Simulation summary

* (001)-oriented NbNi2 surface in I4/mmm, no. 139, 15.6 Å thick film: DFT-r2SCAN mean distance to the nearest neighbour 2.566 Å, distance between the film's outermost nuclei 14.19 Å, shortest distance between two atoms 2.551 Å
* (100)-oriented Rb2CdSnTe4 surface in I-42m, no. 121, 13.1 Å thick film: DFT-HSE06 mean distance to the nearest neighbour 3.022 Å, distance between the film's outermost nuclei 12.02 Å, shortest distance between two atoms 2.756 Å
* MgHg2ZnTe4 in R3m, (11-20) surface, 6.8 Å film: DFT-HSE06 mean distance to the nearest neighbour 2.714 Å, distance between the film's outermost nuclei 5.053 Å, shortest distance between two atoms 2.599 Å
* (11-20)-oriented Pb3Sn2Se4Te surface in R3m, no. 160, 4.3 Å thick film: DFT-HSE06 mean distance to the nearest neighbour 2.806 Å, distance between the film's outermost nuclei 2.204 Å, shortest distance between two atoms 2.725 Å